isolated Zn atom dissolved in bond-switching-generated amorphous SiO2 of standard density, charge state +1, EF at midgap, averaged over the lowest-energy site of each cell by DD-PBE0 on r2SCAN geometries (remark: not checked against measurements; the glass is a bond-switching model) => solution energy (against a free Zn atom) 0.17 eV